DFT results

formula, space group, theory, remark, result
cubic In1 Ni2 Ti1, Fm-3m, DFT (PBEsol), -, computed band gap 0.00 eV
tetragonal Cd6 O1 S5, P-4m2, r2SCAN+rVV10, -, shear modulus 15 GPa; Young's modulus 43 GPa
R-3m NiCl2(0001) on P63/mmc WSe2(0001), -, r2SCAN+rVV10, -, work of separation 0.315 J/m²; shortest distance across 3.75 Å; interface dipole 0.000453 eV
Ba3W2O9(11-20) (R-3c) covered by SnO2(101) (P4_2/mnm), -, r2SCAN+rVV10, -, work of separation 0.935 J/m²; shortest distance across 2.19 Å; interface dipole 2.91 eV
Cmcm YSi(001) on Pnma SrSnO3(001), -, r2SCAN+rVV10, -, shortest distance across 1.71 Å; interface dipole -0.500 eV
"In0.75Al0.25As/In0.25Al0.75As heterostructure, strained to InP (001)", -, HSE06 + SOC, -, electron barrier from the first layer into the second 0.629 eV; hole barrier from the first layer into the second 0.246 eV; computed first layer's gap 0.878 eV; computed second layer's gap 1.75 eV
ML Sb2Te3/RhTe2, -, r2SCAN+rVV10, -, unrelaxed work of separation 0.339 J/m²; spacing 3.31 Å; work function of the contact 5.06 eV; change of vacuum level on adding the sheet -0.355 eV
ML GaS/Mg(0001), -, r2SCAN+rVV10, -, unrelaxed work of separation 0.204 J/m²; spacing 3.64 Å; work function of the contact 3.91 eV; change of vacuum level on adding the sheet 0.0689 eV
SiC(110) (F-43m) covered by Dy2O3(110) (Ia-3), -, r2SCAN+rVV10, -, work of separation 2.02 J/m²; shortest distance across 1.69 Å; interface dipole -2.76 eV
"I4/mcm Zr2Si(101) on P63mc AlN(11-20), fit 2", -, r2SCAN+rVV10, -, shortest distance across 2.10 Å; interface dipole -0.440 eV
ZnGa2O4(110) (Fd-3m) covered by SrMg(110) (Pm-3m), -, r2SCAN+rVV10, -, shortest distance across 1.98 Å; interface dipole -1.40 eV
SiO2(10-10) (P3_221) covered by TeO3(01-12) (R-3c), -, r2SCAN+rVV10, -, shortest distance across 1.63 Å
Gd2Ti2O7(100) (Fd-3m) covered by Ca2ZnN2(001) (I4/mmm), -, r2SCAN+rVV10, -, work of separation 1.63 J/m²; shortest distance across 1.82 Å; interface dipole -1.94 eV
film of Sr2SnS4(010) (Ama2) on CdS(11-20) (P6_3mc), -, r2SCAN+rVV10 with HSE06 band edges, -, valence offset (film less substrate) -0.188 eV; conduction offset (film less substrate) 1.21 eV
Fm-3m KBr(110) on F-43m GaP(110), -, r2SCAN+rVV10 with HSE06 band edges, -, valence offset (film less substrate) -2.93 eV; conduction offset (film less substrate) 0.374 eV
LaGa2(0001) (P6/mmm) covered by PdCoO2(0001) (R-3m), -, r2SCAN+rVV10, -, work of separation 5.41 J/m²; shortest distance across 2.21 Å; contact potential 4.44 eV
tetragonal As16 B2 Be3 Ga8 Ge1 Si2, P-4, HSEsol, -, volume 19.7 Å³ per atom
Ba2ZrS4(001) (I4/mmm) covered by SrO(100) (Fm-3m), -, r2SCAN+rVV10, -, work of separation 0.652 J/m²; shortest distance across 2.66 Å; interface dipole -1.14 eV
P-3m1 MgCl2(0001) on Fm-3m Li2O(111), -, r2SCAN+rVV10 with HSE06 band edges, -, valence offset (film less substrate) -4.15 eV; conduction offset (film less substrate) -3.82 eV
KZnF3(100) (Pm-3m) covered by Fe(100) (Im-3m), -, r2SCAN+rVV10, this method failed a lab check: work of separation, work of separation 1.56 J/m²
LiF(100) (Fm-3m) covered by NaF(100) (Fm-3m), -, r2SCAN+rVV10, -, work of separation 0.269 J/m²; shortest distance across 2.03 Å; interface dipole -0.381 eV
GaN/Al0.5625Ga0.4375N on Al0.5625Ga0.4375N(10−10), -, HSE06 + SOC, this method failed a lab check: barrier for holes, hole barrier from the first layer into the second 0.505 eV
AgSbO3/AgNbO3 on SrTiO3(001), -, a dielectric-dependent hybrid + SOC, this method failed a lab check: barrier for electrons, electron barrier from the first layer into the second 1.37 eV
"In0.1875Ga0.8125As0.5625P0.4375/In0.4375Al0.3125Ga0.25P heterostructure, strained to GaAs (001)", -, HSE06 + SOC, -, electron barrier from the first layer into the second 0.139 eV; hole barrier from the first layer into the second 0.485 eV; computed first layer's gap 1.52 eV; computed second layer's gap 2.15 eV